First-principles data

V2Te2O9 (space group Fdd2) / r2SCAN / C44: 16.6 GPa / C55: 33.1 GPa / C66: 29.6 GPa
ScPtBi (space group F-43m) / r2SCAN / Sc 3d orbital occupancy per atom: 1.8 / band center ε_3d − E_F of occupied Sc states: -2.57 eV / Pt 5d orbital occupancy per atom: 9.0 / band center ε_5d − E_F of occupied Pt states: -4.04 eV / Bi 6s orbital occupancy per atom: 1.7 / band center ε_6s − E_F of occupied Bi states: -11.90 eV
IrMnNi6 (space group #123) / r2SCAN / Mn 3d partial density of states at the Fermi level per eV per Mn atom: 0.20 / Ni 3d partial density of states at the Fermi level per eV per Ni atom: 0.91 / Ir 5d partial density of states at the Fermi level per eV per Ir atom: 1.26
Cr3Fe2V4 (space group #164) / r2SCAN / largest spin magnetic moment in an atom-centered sphere: 2.28 μ_B
CaMg4Cu2 (space group P42/mnm) / r2SCAN / EFG tensor eigenvalue V_zz for Mg: 0.83 ×10²¹ V/m² / electric field gradient asymmetry η at the magnesium nucleus: 0.80 / absolute value of the nuclear quadrupole coupling constant of magnesium: 3.97 MHz / highest nuclear quadrupole resonance frequency of magnesium: 1.09 MHz / EFG tensor eigenvalue V_zz for Cu: 1.39 ×10²¹ V/m² / electric field gradient asymmetry η at the copper nucleus: 0.25
C4H4Li2O6 (space group C2221) / r²SCAN+rVV10 / m*_DOS (electrons): 5.5 m0 / CB effective density of states at room temperature: 3.2e+20 per cm³ / energy separation between the two lowest conduction bands: 0.19 eV / hole mass: 13 m0 / m*_DOS,h: 15 m0 / effective density of states at the valence band edge at room temperature: 1.4e+21 per cm³
GeO2 (space group R32) / r2SCAN / conduction-band effective mass parallel to the ab plane: 0.54 m0 / electron mass parallel to the c-axis: 0.41 m0
LaY2S3 (space group P-3m1) / r2SCAN / absorption cross section per particle volume (C_abs/V) for a small sphere immersed in water, 400 to 700 nm: 61 μm²/μm³ / absorption cross section per particle volume (C_abs/V) for a small sphere immersed in water, 700 to 1350 nm: 3.6 μm²/μm³
AsH9N2O4 (space group #14) / r²SCAN+rVV10 / As 4p orbital occupancy per atom: 1.2 / occupied As 4p band center relative to the valence band maximum: -3.90 eV / O 2p orbital occupancy per atom: 5.0 / occupied O 2p band center relative to the valence band maximum: -1.73 eV
BiLiO6Sr3 (space group #15) / r2SCAN / conduction-band effective mass: 0.54 m0
C14H16N2O8Zn (space group #2) / HSE06 / calculated smallest direct gap: 3.06 eV / calculated E_g (with SOC): 2.86 eV
antiferroelectric NaCN (space group Pmmn) / r2SCAN / calculated smallest direct gap: 5.91 eV